{"compound": "IrCoNi4Al6", "space_group": "I4mm", "system": "neutral Ni-on-Al antisite (next to 6 Al, 2 Co, 2 Ir and 4 Ni), 24-atom cell, from the pure elements", "method": "TM", "remark": "doubtful: it includes the strain energy of another functional's geometry", "formation energy E_f [eV]": 1.45}
{"compound": "Ta2Sn3SSe9", "space_group": "P3m1", "system": "neutral missing Se atom (v_{Se}) (site 2 of 9), 45-atom cell, from the pure elements", "method": "DFT-LDA", "remark": "doubtful: it includes the strain energy of another functional's geometry", "formation energy E_f [eV]": 2.73}
{"compound": "ZrSnS2Se2", "space_group": "Cm", "system": "neutral native S interstitial (S_{i}), 24-atom cell, from the pure elements", "method": "DFT-LDA", "formation energy E_f [eV]": -0.16}
{"compound": "InSbSe3", "system": "neutral missing Se atom (v_{Se}) (next to 3 In and 3 Sb) in a sheet, 20-atom cell, from the pure elements", "method": "mBEEF", "remark": "doubtful: it includes the strain energy of another functional's geometry", "formation energy E_f [eV]": 1.56}
{"compound": "GeSiCSn", "space_group": "I212121", "system": "neutral Si-on-C antisite, 32-atom cell, from the pure elements", "method": "PBEsol+D3(BJ)", "remark": "doubtful: it includes the strain energy of another functional's geometry", "formation energy E_f [eV]": -0.33}
{"compound": "Sn8Ge2S9Se", "space_group": "P1", "system": "neutral Se-on-S antisite (site 2 of 9), 40-atom cell, from the pure elements", "method": "r2SCAN meta-GGA", "remark": "doubtful: it includes the strain energy of another functional's geometry", "formation energy E_f [eV]": 0.16}
{"compound": "YPd2Sn", "space_group": "P63/mmc", "system": "neutral Sn-on-Pd antisite, 32-atom cell, from the pure elements", "method": "HSE06 hybrid DFT", "remark": "doubtful: it includes the strain energy of another functional's geometry", "formation energy E_f [eV]": 1.46}
{"compound": "Ta3Nb3Pt2", "space_group": "R32", "system": "neutral missing Nb atom (v_{Nb}), 32-atom cell, from the pure elements", "method": "PET-OMat-S (machine-learned potential)", "formation energy E_f [eV]": 2.70}
{"compound": "Sr3NbAl2O9", "space_group": "P-3m1", "system": "neutral Sr-on-Al antisite defect (Sr_{Al}), 45-atom cell, from the pure elements", "method": "r2SCAN meta-GGA", "remark": "doubtful", "formation energy E_f [eV]": 7.98}
{"compound": "In3Ga3P4As2", "space_group": "Pmm2", "system": "neutral P-on-In antisite defect (P_{In}) (next to 2 As and 2 P), 24-atom cell, from the pure elements", "method": "r²SCAN+D3(BJ)", "formation energy E_f [eV]": 2.41}
{"compound": "CuRh2Sn2", "space_group": "Pmma", "system": "neutral native Sn interstitial (Sn_{i}), 30-atom cell, from the pure elements", "method": "DFT (PBEsol)", "formation energy E_f [eV]": 0.54}
{"compound": "Mg3Cd3Zn2O8", "space_group": "Amm2", "system": "neutral Zn-on-Mg antisite defect (Zn_{Mg}) (site 2 of 3), 32-atom cell, from the pure elements", "method": "DFT (PBEsol)", "formation energy E_f [eV]": 2.75}
{"compound": "NbWTi2C4", "space_group": "R-3m", "system": "neutral W vacancy, 32-atom cell, from the pure elements", "method": "r2SCAN meta-GGA", "formation energy E_f [eV]": 3.57}
{"compound": "BaPtZn", "space_group": "P63/mmc", "system": "neutral missing Ba atom (v_{Ba}) (site 2 of 2), 36-atom cell, from the pure elements", "method": "r2SCAN meta-GGA", "formation energy E_f [eV]": 2.88}
{"compound": "Pt2SnSb3", "space_group": "Pm", "system": "neutral missing Pt atom (v_{Pt}) (next to 5 Sb and 1 Sn), 24-atom cell, from the pure elements", "method": "DFT (PBEsol)", "formation energy E_f [eV]": 2.86}
{"compound": "WNi6Ga", "space_group": "P4/mmm", "system": "neutral missing Ga atom (v_{Ga}), 32-atom cell, from the pure elements", "method": "MS0", "remark": "doubtful: it includes the strain energy of another functional's geometry", "formation energy E_f [eV]": 2.38}